hybrid DFT (HSE06) gives a S-for-Te substitution in Y6RhTe2 (P31m) (1/6 substitution) an electronic DOS in a window of about ±0.4 eV centered on the Fermi energy of 0.767 states/eV per atom.
DFT (r2SCAN) gives an As-for-Te substitution (site 1 of 2) in Y4SiGeTe2 (P2/m) (1/8 substitution) an electronic DOS in a window of about ±0.4 eV centered on the Fermi energy of 0.289 states/eV per atom.
DFT (LDA) predicts that a Sn-for-In substitution in Mg2Rh3In (P4/mmm) (1/4 substitution) has an electronic DOS in a window of about ±0.4 eV centered on the Fermi energy of 0.469 states/eV per atom.
vdW-DF-C09 predicts that Rh3NiAl4 (P4/mmm) has an electronic DOS in a window of about ±0.4 eV centered on the Fermi energy of 0.366 states/eV per atom.
DFT-PBEsol predicts that a Ga-for-Sn substitution in inverse Heusler Mn2RuSn (1/8 substitution) (remark: doubtful) has an electronic DOS in a window of about ±0.4 eV centered on the Fermi energy of 0.683 states/eV per atom, a spin polarization near the Fermi level of 56.45 %, a total magnetization of the cell of 15.05 Bohr magnetons and a maximum spin magnetic moment on a single atom of 3.275 Bohr magnetons.
r2SCAN+D3(BJ) gives Ti4Zr2C5 (C2/m) an electronic DOS in a window of about ±0.4 eV centered on the Fermi energy of 0.458 states/eV per atom.
OFR2 predicts that TiNi2Si6 (P-3m1) has an electronic DOS in a window of about ±0.4 eV centered on the Fermi energy of 0.375 states/eV per atom.
rev-vdW-DF2 predicts that a Pt-for-Pd substitution (site 3 of 3) in Pd5Zn6 (C2/m) (1/15 substitution) has an electronic DOS in a window of about ±0.4 eV centered on the Fermi energy of 0.308 states/eV per atom.